Calculated properties

[PET-OMat-S (machine-learned potential)] rhombohedral Cd3ZnS2Se2 (#160): E_form = -0.65 eV atom⁻¹
[r2SCAN] orthorhombic calcium metastannate (#63): E_form = -2.50 eV atom⁻¹
[r2SCAN+D3(BJ)-ATM+SOC] tetragonal LuPd2Ag (#123): E_form = -0.75 eV atom⁻¹
[rMS-RPBEl] rhombohedral Ga2AlBN4 (#160): E_form = -0.51 eV atom⁻¹
[HSE06] hexagonal TiLi2 (#191): E_form = 0.41 eV atom⁻¹
[r2SCAN-L] tetragonal Ta2Nb2GeSi (#99): E_form = -0.32 eV atom⁻¹
[PET-OMat-S (machine-learned potential)] cubic Ti3AuN (#221): E_form = -1.07 eV atom⁻¹
[SevenNet-0 (machine-learned potential)] rhombohedral Lu2Ru3Pt (#166): E_form = -0.60 eV atom⁻¹
[PBEsol] orthorhombic Ta2Al3Sn (#69): E_form = 0.05 eV atom⁻¹
[rVV10] C2SbO3 (C2/m) (remark: doubtful: it relaxed to a cell whose proportions differ from the given one's by over 8%): E_form = -0.96 eV atom⁻¹
[OFR2] monoclinic In2GaAlP3Sb (#8): E_form = -0.31 eV atom⁻¹
[r2SCAN] triclinic LiSrCuCl3F3 (#1) (remark: not the ground state): E_form = -2.24 eV atom⁻¹